PNF2 (space group Cmc21, #36), Ge-for-N substitution (Ge_{N}), 1 out of 8
functional: HSE06+D3(BJ)
remark: doubtful
theoretical maximum bandgap in the neighbourhood of the Fermi energy: 1.997 eV

Ti3W (space group Cmcm, #63), (001) slab, 4.4 Å thick film
functional: PBEsol
theoretical E_gap: 0.0 eV

Ti3Sb (space group I4/mmm, #139), Si-for-Sb substitution (Si_{Sb}), 1 out of 9
functional: PBEsol+DMFT
largest paramagnetic-state d-shell local moment at long times: 0.579 Bohr magnetons
maximum instantaneous local moment of a d shell: 1.741 Bohr magnetons

BaHgSnS4 (space group Ama2, #40), neutral vacant Hg site (Va_{Hg}), 28-atom supercell, elemental reference states
functional: PBEsol
remark: doubtful
E_f: 3.0 eV

ZrCoSi (space group P21/m, #11), (010) slab, 5.7 Å thick film
functional: HSE06
DOS near EF (about ±0.2 eV): 0.453 states/eV per atom

Hf2GaC (space group R-3m)
functional: rev-vdW-DF2
DOS near EF (about ±0.2 eV): 0.276 states/eV per atom
mean Fermi speed: 6.466 10⁵ m/s

TbAgTe2 (space group P-421m, #113), (100) slab, 13.9 Å thick film
functional: PET-OMat-S (machine-learned potential)
remark: not the ground state
surface energy per unit area: 0.4 J/m2

MnPd6Sb (space group P4/mmm, #123)
functional: PET-OMat-S (machine-learned potential)
mean atomic volume: 16 A^3/atom

SrFe2OS2 (space group Pmmn, #59), Ga-for-Fe substitution (Ga_{Fe}), with 25% gallium
functional: MGGAC
remark: not the ground state
DOS near EF (about ±0.4 eV): 0.285 states/eV per atom
spin polarization P close to the Fermi level: -99.97 %
total spin moment per cell: 11 Bohr magnetons
max. atomic spin moment ms: 3.533 Bohr magnetons

NiAl12 (space group Im-3, #204)
functional: HSE12s
DOS near EF (about ±0.4 eV): 0.346 states/eV per atom

TiMo3Ge7Si (space group Pm, #6), neutral Ti antisite on the Mo site (Ti_{Mo}) (site 3 of 3), 24-atom supercell
functional: vdW-DF-cx
DOS near EF (about ±0.4 eV): 0.478 states/eV per atom

Ba2BiSbO6 (space group C2/m), Zn substituting for Bi, 1 in 4
functional: r2SCAN
substitution energy: 0.1 eV

hexagonal YGaO3 (space group P63cm, #185), Nb-for-Ga substitution (Nb_{Ga}), 1 out of 6
functional: PBEsol
theoretical maximum bandgap in the neighbourhood of the Fermi energy: 1.730 eV
theoretical electronic gap between occupied and empty levels: 1.054 eV

IrCoAl2, thin film exposing the (110) face, about 10 Å thick, with germanium in place of the outermost aluminum
functional: PBEsol
DOS near EF (about ±0.2 eV): 0.401 states/eV per atom

SrCa2Te3 (space group Immm, #71), (010) slab, 9.6 Å thick film
functional: HSE03
electron affinity χ: 2.5 eV

In2GaAlTe4 (space group C2), (100) surface, 7.0 Å film
functional: HISS
theoretical smallest valence-to-conduction band gap at the same k-point: 1.976 eV